## O4SiSn in Cmmm, orthorhombic, neutral silicon antisite on the tin site (Si_Sn), supercell of 24 atoms
r²SCAN results
mean outward displacement of first-shell atoms from the defect site: -0.164 Å
maximum host-atom displacement Δr_max: 0.232 Å

## C54-Si2Ti, antimony substitutional on silicon (Sb_Si), biaxial ε_∥ = +2.4% on (001), 25% Sb
GGA-PBE results
electronic density of states near the Fermi level (within about 0.4 eV): 0.389 states/eV per atom